GFN1-xTB (tight binding) run on Ga5AlN6 (Cm), -1.2% (001) biaxial strain finished: volume per atom = 12.7 Å^3/atom
r2SCAN run on TaNbMo2P4 (Amm2), +1.5% (001) biaxial strain finished: volume per atom = 15.4 Å^3/atom
PBEsol run on Hf2Ag (I4/mmm) finished: volume per atom = 19.8 Å^3/atom
PBE run on Na2LiS3 (Amm2), at 1.5 GPa finished: volume per atom = 20.1 Å^3/atom